First-principles data

rMS-RPBEl run on Y3Sc2 (R-3m, No. 166), (11-20)-oriented surface, t_film = 5.1 Å finished: WF = 2.90 eV